Computed values

formula & space group & functional & result \\
\hline
Ca(SCN)$_2$·2H$_2$O & Pnma, orthorhombic & r²SCAN+rVV10 & effective electron mass in the b direction 1.3 m₀; conduction-band effective mass along c 3.5 m₀; m$_e$*[100] 12 m₀ \\
ScPdIn2 & Cmcm & r²SCAN & number of 3d electrons per scandium atom in filled states 1.7; centre of gravity of the occupied Sc 3d states with respect to the Fermi energy -1.68 eV; number of 4d electrons per palladium atom in filled states 9.3; centre of gravity of the occupied Pd 4d states with respect to the Fermi energy -3.53 eV; number of 5s electrons per indium atom in filled states 1.1; centre of gravity of the occupied In 5s states with respect to the Fermi energy -6.13 eV \\
Hg$_2$MnTa$_2$Se$_6$ & C2/m, monoclinic & r²SCAN+rVV10 & absolute value of the spin moment μ$_S$ at the Mn site (SOC included) 4.14 Bohr magnetons \\
Mg$_3$Au$_8$ & C2/m, monoclinic & r²SCAN & elastic tensor component C$_{44}$ 49.9 GPa; elastic tensor component C$_{55}$ 31.3 GPa; elastic tensor component C$_{66}$ 46.0 GPa; elastic tensor component C$_{15}$ -6.9 GPa; elastic tensor component C$_{25}$ -2.0 GPa; elastic tensor component C$_{35}$ 8.1 GPa \\
Sc$_4$PdAl & F$\bar{4}$3m, cubic & r²SCAN & principal EFG component V$_{zz}$ at the Pd site 14.7 ×10²¹ V/m²; asymmetry parameter η of the Pd EFG tensor 0.00; absolute value of eQV_zz/h at the palladium nucleus 234 MHz; Pd NQR frequency ν$_{NQR}$ (highest line) 70.2 MHz; principal EFG component V$_{zz}$ at the Al site 1.50 ×10²¹ V/m²; asymmetry parameter η of the Al EFG tensor 0.00 \\
Sc$_2$TlP & R$\bar{3}$m, rhombohedral & r²SCAN & unscreened free-carrier plasma energy ħω_p 3.94 eV; lowest principal unscreened plasma frequency 3.03 eV; lowest-energy plasmon 15.14 eV; solar absorptivity of the opaque material 51 %; VLT (10 nm film) 29 %; width of the hyperbolic region 0.00 eV \\
Sr$_2$PdRhO$_6$ & C2/m, monoclinic & r²SCAN & convex hull distance ΔE$_{hull}$ 39 meV atom⁻¹; cohesive energy (E$_{coh}$) 4.72 eV atom⁻¹; crystal density 6.49 g/cm3 \\
La$_2$IrGe$_3$ & Pmm2, orthorhombic & r²SCAN & average atomic basin volume of lanthanum from Bader analysis 22.3 Å3; average atomic basin volume of iridium from Bader analysis 26.3 Å3; average atomic basin volume of germanium from Bader analysis 22.7 Å3 \\
Lu$_2$Co$_2$Pb & Cmmm, orthorhombic & r²SCAN & number of 5d electrons per lutetium atom in filled states 2.2; centre of gravity of the occupied Lu 5d states with respect to the Fermi energy -2.40 eV; number of 4f electrons per lutetium atom in filled states 14; centre of gravity of the occupied Lu 4f states with respect to the Fermi energy -4.94 eV; number of 3d electrons per cobalt atom in filled states 7.8; centre of gravity of the occupied Co 3d states with respect to the Fermi energy -2.39 eV \\
NdH2Br & R-3m, No. 166 & r²SCAN+rVV10 & formation energy -1.25 eV atom⁻¹ \\
ScTi & Pmmn, orthorhombic & r²SCAN & average atomic basin volume of scandium from Bader analysis 18.4 Å3; average atomic basin volume of titanium from Bader analysis 23.4 Å3 \\
Sr2PdSi & R3m & r²SCAN+rVV10 & unscreened free-carrier plasma energy ħω_p 3.14 eV; lowest principal unscreened plasma frequency 1.03 eV; lowest-energy plasmon 3.69 eV; width Δ(ħω) of the transparency band above the plasmon 0.00 eV; plasmonic FOM (−Re ε/Im ε) at 633 nm 1.1; solar absorptivity of the opaque material 41 % \\
Ti2Ge & Pnma & r²SCAN & principal EFG component V$_{zz}$ at the Ge site -5.31 ×10²¹ V/m²; asymmetry parameter η of the Ge EFG tensor 0.02; absolute value of eQV_zz/h at the germanium nucleus 25.2 MHz; Ge NQR frequency ν$_{NQR}$ (highest line) 4.20 MHz \\
CsGdCr$_2$O$_8$ & P$\bar{3}$m1, trigonal & r²SCAN & ⟨q$_{Bader}$⟩(Cs) 0.93 e; ⟨q$_{Bader}$⟩(Gd) 2.28 e; ⟨q$_{Bader}$⟩(Cr) 2.21 e; ⟨q$_{Bader}$⟩(O) -0.95 e \\
Ti6ZnIn5 & Cmmm & r²SCAN & closest Ti–In contact distance 2.90 Å; closest Zn–In contact distance 2.90 Å; minimum Ti–Ti interatomic distance 2.93 Å; minimum In–In interatomic distance 2.94 Å \\
Ni2SmGe2 & I4/mmm, No. 139 & r²SCAN & formation energy -0.73 eV atom⁻¹ \\
BaWN3 & P2 & r²SCAN shifted to the HSE06 gap & calculated onset–gap separation (E$_{onset}$ − E$_{gap}$) 0.37 eV; direct absorption edge (α = 10 μm⁻¹) 2.20 eV; linear absorption coefficient (direct transitions, 589 nm) 0.71 per μm; ideal solar cell efficiency for a 0.5 μm thick absorber with direct absorption only 16.1 % \\
Li$_2$TlAsS$_4$ & I$\bar{4}$2m, tetragonal & r²SCAN & atomic volume 22.7 A^3/atom \\
MgSc$_2$O$_4$ & Fd$\bar{3}$m, cubic & r²SCAN & principal EFG component V$_{zz}$ at the Mg site 0.00 ×10²¹ V/m²; principal EFG component V$_{zz}$ at the Sc site -1.07 ×10²¹ V/m²; asymmetry parameter η of the Sc EFG tensor 0.00; absolute value of eQV_zz/h at the scandium nucleus 5.68 MHz; Sc NQR frequency ν$_{NQR}$ (highest line) 1.22 MHz; principal EFG component V$_{zz}$ at the O site 1.39 ×10²¹ V/m² \\
Ca$_2$CuZn$_2$As$_3$ & P6$_3$/mmc, hexagonal & r²SCAN & first-order pressure coefficient of the electronic gap 27.6 meV/GPa; calculated derivative of the band gap with respect to ln V -1.83 eV; calculated a$_V$ (lowest direct gap) -1.83 eV; bulk modulus B 66.4 GPa \\
C$_9$H$_6$FNO$_2$ & P2$_1$/c, monoclinic & r²SCAN+rVV10 & electron effective mass at 23° from [101] 8.8 m₀; m$_e$* at 31° from a 10 m₀; effective electron mass in the b direction 29 m₀ \\
RuIr$_5$Ga$_6$ & Immm, orthorhombic & r²SCAN & atomic volume 13.7 A^3/atom \\
SrNi$_3$In$_2$ & P6/mmm, hexagonal & r²SCAN & width of the hyperbolic region 0.00 eV; mean interband ε″ (800–2500 nm) 37 \\
RaRe2O8 & P-3m1 & r²SCAN+rVV10 & m$_h$* (ab plane) 37 m₀; c-axis hole effective mass 2.1 m₀ \\